DFT results

MgRh2Zn2, (100) film, about 14 Å thick (on the ordered crystal's own axes)
functional: HSE12s
density of states within about 0.2 eV of the Fermi level: 0.288 states/eV per atom

SrMg₂Pt (space group R3m), (112̄0) face, 11.5 Å film
functional: r²SCAN
remark: doubtful
density of states within about 0.2 eV of the Fermi level: 0.456 states/eV per atom

TiRu₆Si₅ (space group Cmmm), (010) face, 12.4 Å film
functional: PBEsol
remark: doubtful
density of states within about 0.2 eV of the Fermi level: 0.305 states/eV per atom

Pt₃In (space group I4/mmm)
functional: PBEsol
density of states within about 0.2 eV of the Fermi level: 0.884 states/eV per atom
mean Fermi velocity: 3.357 10⁵ m/s